{"compound": "O interstitial near the interface of SiO2 and Si0.75Ge0.25(001) strained to Si", "system": "0.9 Å into the Si0.75Ge0.25 from interface 2, bonded to 2 Si at charge 0", "method": "HISS", "remark": "one site in one model; shallow levels aren't counted; the defect moves or rebonds away from this site", "charge state stable throughout the band gap of Si0.75Ge0.25 [e]": 0.00}